gaseous TaMeCl4, name: tetrachloro(methyl)tantalum / B2GP-PLYP-D3(BJ)//ωB97X-D3(BJ) (remark: not checked against measurements) / ionisation energy (vertical) 10.82 eV / adiabatic IP 9.00 eV / E(neutral) − E(anion) with both at the neutral equilibrium geometry 1.82 eV / adiabatic electron affinity 2.09 eV / negative-ion vertical detachment energy 2.35 eV
CH₃CH₂C(O)CHCHCHCH on the (110) surface of molybdenum / rev-vdW-DF2 / nearest surface Mo distance from adsorbate C 2.16 Å / nearest surface Mo distance from adsorbate H 2.08 Å / nearest surface Mo distance from adsorbate O 2.20 Å / C–H bond length in the adsorbate 1.14 Å / longest intra-adsorbate C-C bond length 1.53 Å / C–O bond length in the adsorbate 1.45 Å
PH₂(a) → PH(a) + H(a) on the Ru(0001) facet / rev-vdW-DF2 (remark: not checked against measurements) / reaction energy for separately adsorbed reactants and products -0.68 eV
wurtzite GaN co-doped with Zn on 8.33% of cation sites and O on 8.33% of anion sites, fully relaxed, single Ga₄₄Zn₄N₄₄O₄ SQS / r²SCAN+rVV10 / mean net Bader charge of Ga 1.68 e / mean net Bader charge of Zn 1.15 e / mean net Bader charge of N -1.66 e / mean net Bader charge of O -1.34 e
the reaction SiBrN(CH3)2* → SiN(CH3)2* + Br* on Si-terminated C54-TiSi2(111) / RPBE//rev-vdW-DF2 / transition-state energy relative to the adsorbed reactant 0.30 eV
gaseous dicobalt hexacarbonyl tert-butylacetylene (CCTBA), C atom (bonded to 2 C and 2 Co), free gas-phase molecule / r²SCAN ΔSCF on r²SCAN+rVV10 geometries / carbon 1s ionisation energy referred to the vacuum level and calibrated against one measured line 290.32 eV / C 1s binding energy shift relative to C bonded to 4 H in gas-phase CH₄ -0.52 eV / C 1s CLS in the initial-state approximation, relative to C bonded to 4 H in an isolated CH₄ molecule 1.98 eV / final-state relaxation contribution to the C 1s chemical shift from carbon bonded to 4 hydrogen atoms in the free CH₄ molecule -2.50 eV
monoclinic ordered Hf₀.₅Zr₀.₅O₂ (Pc), point defect Si_Hf, polar orthorhombic phase, Hf and Zr in alternate (001) planes, charge +1, spin 1/2, about C1 symmetry, nucleus: Zr with 7 O at 2.10 to 2.22 Å, 2.14 Å from the atom with the most spin / DD-PBE0 on HSE06 geometries (remark: the isotropic part is numerically unsure by about 3 MHz; the isotropic part lacks core polarization) / isotropic ⁹¹Zr HFCC 8.01 MHz
anatase TiO₂ (112) (bulk I41/amd, free-standing slab, 6 cation layers), 1 × (O → NH) per face per cell, cell area 29 Å² / HSE06 on r²SCAN+rVV10 geometries (remark: this method missed its lab check; sensitive to the arrangement of H; the k-mesh can miss a band edge) / ionization energy from the bulk VBM averaged over both surfaces 7.95 eV
a Ga dangling bond (backed by three N) near the interface of SiO2 on GaN(1-100), 0.7 Å into the GaN from interface 1, total charge 0, reaction: Ga• + H2 → Ga-H + H / HSE (remark: one path at one site in one model; the end was held apart, and is no minimum; a doubtful saddle; no saddle lies above both ends; not checked against measurements) / barrier height for the reverse reaction 0.00 eV
Hf(NMe2)4 adsorbed on bare AlN(10-10), coverage 0.59 per nm², intact / RPBE-D3//r²SCAN+rVV10 (remark: not checked against measurements; partly dissociated, with a bond stretched by over 18%) / Ead (negative values indicate attraction to the surface) -5.20 eV
orthorhombic nickel monosilicide (Pnma), point defect Hf_Ni / LAK + defect scattering theory (remark: not checked against measurements) / Tr(Δρ0)/(3c) (c → 0) 42.9 μΩ cm per at.%
wurtzite AlN with 8.33% Zn and 8.33% Hf on the cation sublattice, no applied stress, one SQS realization with cell contents Al₄₀Zn₄Hf₄N₄₈, uniformly poled (one domain) / r²SCAN+rVV10 (remark: this method missed its lab check) / d33 7.6 pm/V / d31 -3.1 pm/V / d15 -2.9 pm/V / clamped-film piezoelectric coefficient d33,f along c 5.43 pm/V
monoclinic zirconia (P2₁/c), point defect La_Zr, charge -1, atom: O with 2 Zr at 1.98 to 2.10 Å and 1 La at 2.27 Å, 2.3 Å from the defect / PBEsol ΔSCF on r²SCAN geometries (remark: such values missed their lab check) / O 1s XPS chemical shift vs. the equivalent site in the defect-free crystal -0.46 eV / O 1s XPS chemical shift vs. the mean of all oxygen sites in the defect-free crystal -0.69 eV
cubic iridium (Fm3̄m), vacancy-mediated jump of one Si solute atom into an adjacent vacant Ir site, d = 2.72 Å, Δ(x, y, z) = (0, 0.5, 0.5) in fractional coordinates / RPBE + a wind-force scattering model (remark: the same calculation in r2SCAN missed its lab check; its sign is often wrong in transition metals) / electron-wind parameter K = ρZ_wind for I ∥ jump vector, counted negative when the wind drives the atom along the electron flow 53 uOhm cm
BCl3 adsorbed on hydroxylated bixbyite In2O3(111), with 3.4 bridging OH per nm², coverage 0.56 per nm², intact / rev-vdW-DF2//r²SCAN+rVV10 (remark: not checked against measurements) / Ead (negative values indicate attraction to the surface) -2.11 eV
Ni2Si (Pnma), Al on Ni's site, the 4c Ni site whose nearest neighbor is Si at 2.32 Å / RPBE + defect scattering theory (remark: not checked against measurements) / Tr(Δρ0)/(3c) (c → 0) 14.3 μΩ cm per at.%
amorphous Al2O3 with 7.2 OH per nm², aniline adsorbed, 1.11 nm² cell / ωB97M-V//r²SCAN+rVV10 (remark: not checked against measurements; one patch of a glass that a learned potential made; the slab has a lower form) / molecular adsorption energy (negative if bound) -1.55 eV
germanium-doped ZrO₂ in the polar Pca2_1 phase, Ge on 3.12% of cation sites, all stresses relaxed to zero, one SQS model Zr₃₁GeO₆₄, homogeneous (not domain-wall) switching with polar and spacer layers swapped / HSE06 on r²SCAN+rVV10 geometries / calculated E_gap (at the transition state) 5.8 eV
COOH(a) → CO₂(a) + H(a) on the W(110) facet / harmonic transition-state theory on r²SCAN+rVV10//rev-vdW-DF2 (remark: the same calculation in rev-vdW-DF2 missed its lab check on barriers) / decadic logarithm of the forward rate coefficient in s⁻¹ at 200 °C 6.9 / decadic logarithm of the forward rate coefficient in s⁻¹ at 300 °C 7.9 / decadic logarithm of the forward rate coefficient in s⁻¹ at 400 °C 8.6 / common logarithm of the rate constant of the back reaction in s⁻¹ per site, at 300 °C and unit coverages -1.1
4H-silicon carbide, point defect Siᵢ, 4H polytype, charge -1, spin 1/2, about C1 symmetry, nucleus: Si with 4 C at 1.88 to 1.92 Å, 2.91 Å from the atom with the most spin / DD-PBE0 on HSE06 geometries (remark: this charge is never the stable one; the isotropic part lacks core polarization) / isotropic hyperfine interaction with the ²⁹Si nucleus -4.60 MHz / axial spin-dipolar term b of the ²⁹Si A-tensor (A∥ = a_iso + 2b) -1.30 MHz
the gas-phase dissociative electron attachment e⁻ + Si(OMe)3(StBu) → Si(OMe)2(StBu)⁻ + OCH3 / B2GP-PLYP-D3(BJ)//ωB97X-D3(BJ) (remark: not checked against measurements) / thermochemical onset at 0 K 3.51 eV
OSG (SiCOH) with one methyl group per Si atom (modeled as Si₂₂C₂₂O₃₃H₆₆), reaction Si-O + HCl → Si-Cl + H-O of one molecule with one Si-O bond, one representative site, d(Si–O) = 1.63 Å, ∠Si–O–Si = 133°, attacked Si bound to 3 O + 1 C, leaving O to 2 Si / r²SCAN+rVV10 (remark: this method missed its lab check on reaction energies; the glass is a bond-switching model) / energy of the product minus that of the free molecule plus the empty glass 0.31 eV
Nd-doped monoclinic HfO₂ (P21/c) with Nd on 6.25% of cation sites and charge-compensating vacancies on 1.56% of O sites, polar-phase (111) in-plane lattice, ε∥ = +2%, this phase in its lowest-energy epitaxial orientation, single quasirandom Hf₃₀Nd₂O₆₃ supercell / r²SCAN+rVV10 / cell volume normalized per cation site 33.71 Å3 / mean of the two in-plane normal stresses (positive in tension) -2.1 GPa
lone yttrium atom on a free-standing one-layer 1H-WS₂ membrane with a small pore of two neighbouring missing S columns / r²SCAN+rVV10 (remark: this method missed its lab check; a lower state that displaces an atom of the sheet isn't counted) / depth of the deepest binding site below the free-atom energy (positive if bound) 5.60 eV / energy relative to bulk Y at its deepest site -1.26 eV / energy at the most stable site relative to an adatom on the pristine sheet -3.62 eV